Calculated properties

CuMoO4-III (P-1)
functional: r2SCAN+U
maximum on-site magnetic moment: 0.66 Bohr magnetons
μ0M: 0.00 T
lowest energy among non-FM spin configurations, referenced to FM: -21 meV per magnetic atom

ZnPt8 (I4/mmm)
functional: r2SCAN
surface energy of the most stable facet and termination: 1.58 J m-2
work function Φ for the most stable facet and termination: 5.71 eV

WBe3N4 (P-3m1)
functional: r2SCAN
rigidity modulus: 96 GPa
E: 243 GPa

Al2Fe3Si3O12 (Ia-3d)
functional: r2SCAN
D_calc: 4.33 g/cm³
decomposition energy (negative if stable): 61 meV per atom
cohesive energy: 6.02 eV/atom
experimental value: density = 4.32 g/cm³ (almandine garnet, from specific gravity)

Rh9Sr3Ba2P7 (P-6)
functional: r2SCAN
volume per atom: 19.7 Å³/atom

SnAl2MgN4 (I-4), ion: Cu, by: interstitial, directions: 1
functional: a search for hops corrected in HSE06 (with a learned potential, which alone relaxed some or all structures)
HSE06 migration barrier of interstitial Cu along the lowest-energy path: 1.47 eV

Co3BeAl2 (P4/mmm)
functional: r2SCAN, from the Fermi surface
average plasma frequency: 4.52 eV

AlTi2Hf (I4/mmm)
functional: r2SCAN
rigidity modulus: 64.2 GPa
E: 162 GPa

AlAu2Sc (P6_3/mmc)
functional: r2SCAN
bulk modulus B0: 128 GPa

Ru2Ca2SrO7 (Cmc2_1)
functional: r2SCAN+rVV10
D_calc: 5.41 g/cm³
decomposition energy (negative if stable): 15 meV per atom
cohesive energy: 5.61 eV/atom
N(EF): 0.25 per eV per atom

La3TaSe3S4 (P63), Ca on La's site
functional: r2SCAN, against HSE06's band edges
donor energy level below the bottom of the conduction band: 1.68 eV
acceptor level above the VBM: 0.39 eV
depth of the defect's deepest level from the nearer band edge: 0.39 eV
acceptor-related photoluminescence band maximum ħω_max: 1.24 eV
classical energy barrier to non-radiative capture at the defect: 1.00 eV

Be3PON3 (Cmc2_1)
functional: r2SCAN+rVV10
ΔHf: -1.66 eV/atom

Zn3Ni2Ca6As6 (P-62m)
functional: r2SCAN+rVV10
ΔHf: -0.90 eV/atom

ZnI2 (P-3m1)
functional: r2SCAN+rVV10
bulk modulus B0: 22 GPa

PtMg9Si10P20 (I-4)
functional: r2SCAN
ΔHf: -0.49 eV/atom

NbCsTeO6 (P312), neutral O vacancy
functional: HSE06
ΔM_tot per vacancy: 0.00 Bohr magnetons

D0a Ni3Mo
functional: r2SCAN
ΔHf: -0.05 eV/atom

Ru3SrO6 (C2/m)
functional: r2SCAN
rigidity modulus: 35 GPa
E: 93 GPa

ReCu2Cl6 (P2_1/c)
functional: HSE06
theoretical smallest direct gap: 2.23 eV
theoretical band gap with SOC: 2.11 eV

Al5LiSb5I (R3m)
functional: HSE06
theoretical Eg: 1.43 eV

ZnBe3Te4 (P3m1)
functional: r2SCAN
r2SCAN electronic dielectric constant: 7.04

Ga2BiLaO6 (Cmc2_1)
functional: r2SCAN
r2SCAN electronic dielectric constant: 5.17

Y2SiBr2 (P-3m1)
functional: r2SCAN+D4
magnetic moment per atom: 0.00 μ_B/atom

In10Cd4CuAg5Li4S24 (P-4), neutral Ag vacancy
functional: r2SCAN+rVV10
ΔM_tot per vacancy: 0.00 Bohr magnetons

WC-type RuB, interstitial H atom
functional: r2SCAN
binding energy of an extra hydrogen atom to the host lattice: -0.92 eV
effective volume of one added hydrogen atom: 2.9 Å³
change in total magnetic moment of the cell on adding one H atom: 0.00 Bohr magnetons

Ca5P3 (P6_3/mcm)
functional: r2SCAN+rVV10
theoretical Eg: 0.00 eV

Rh2HfGe (I4/mmm), (101) surface
functional: r2SCAN
workfunction: 4.74 eV

CdLi2SiSe4 (Pmn2_1), (010) facet, against: water
functional: band alignment (HSE06, as a correction to r2SCAN+rVV10)
CBM energy above the H⁺/H₂ level at pH 7 (HSE06): 0.89 eV
depth of the valence band edge below the water oxidation level at pH 7 with the HSE06 hybrid functional: 1.05 eV
HSE06 limiting driving force for water splitting at pH 7 on the most stable surface: 0.89 eV

Y2LaSbN (Cmcm)
functional: r2SCAN
ΔHf: -1.22 eV/atom

Ge5O8 (P2_1/c)
functional: r2SCAN, with faces that a learned potential relaxed and DFT didn't
energy of formation of a 5 nm nanocrystal based on surface slabs optimised with an ML potential instead of DFT: -1.586 eV/atom

Th3As4 (Pnma)
functional: r2SCAN+rVV10
bulk modulus B0: 87 GPa

ZnCo2N2 (C2/m)
functional: r2SCAN
bulk modulus B0: 108 GPa